DFT results

Mo (110)/ZrSiO4 (101) interface by r²SCAN+rVV10 → vertical distance across the interface 2.15 Å
Ta (110)/polar orthorhombic hafnia-type ZrO2 (210) interface by r²SCAN+rVV10 → vertical distance across the interface 1.37 Å
Pd (001)/SnO2 (101) interface by r²SCAN+rVV10 → vertical distance across the interface 1.66 Å
Os(0001) on LiTaO3(11−20) (lithium niobate structure) by r²SCAN+rVV10 → vertical distance across the interface 1.78 Å
K (110)/polar orthorhombic hafnia-type HfO2 (100) interface by r²SCAN+rVV10 → vertical distance across the interface 2.12 Å
CuPd (110)/AlF3 (10−10) interface by r²SCAN+rVV10 → vertical distance across the interface 2.51 Å
Co (0001)/AlF3 (11−20) interface by r²SCAN+rVV10 → vertical distance across the interface 2.56 Å
Rh (001)/anatase-type TiO2 (001) interface by r²SCAN+rVV10 → vertical distance across the interface 1.71 Å
Ag(001) on LaAlO3(10−14) (rhombohedral perovskite structure) by r²SCAN+rVV10 → vertical distance across the interface 2.14 Å
Os(0001) on Sc2O3(110) (bixbyite structure) by r²SCAN+rVV10 → vertical distance across the interface 1.83 Å
Ni(001) on GeO2(101) (rutile structure) by r²SCAN+rVV10 → vertical distance across the interface 1.32 Å
Al (001)/Li-terminated LiAlO2 (101) interface by r²SCAN+rVV10 → vertical distance across the interface 1.60 Å